We ran DFT-PBEsol on Fe substituting for Co in HfIrCoIn [F-43m] (1 in 8) and found that its lattice constant a is 6.329 Å, its mean distance from the doped site to its 8 nearest neighbours is 2.734 Å and its change in volume per atom is -0.169 %.
We ran DFT (r2SCAN) on Ag_Hg in trigonal ordered Cd0.5Hg0.5Te [P3m1] (substituted fraction x = 1/9) and found that its lattice constant a is 4.622 Å, its lattice constant c is 7.591 Å, its mean distance from the doped site to its 4 nearest neighbours is 2.776 Å and its change in volume per atom is -0.844 %.